Computed values

HSE06 hybrid DFT predicts that Cs$_{4}$FeO$_{3}$ in P$\bar{1}$, #2 has a calculated max. energy gap near E$_{F}$ of 2.007 eV, a calculated E$_{gap}$ (HOMO-LUMO) of 2.007 eV and a largest single-site spin moment (m$_{max}$) of 3.556 μB.
r²SCAN-L gives Pb incorporated on the Si sublattice (site 2 of 2) in Ti$_{5}$Pt$_{5}$Ge$_{3}$Si$_{2}$ in Cm, #8 (site fraction 1/6) a calculated max. energy gap near E$_{F}$ of 0.959 eV and a calculated E$_{gap}$ (HOMO-LUMO) of 0.959 eV.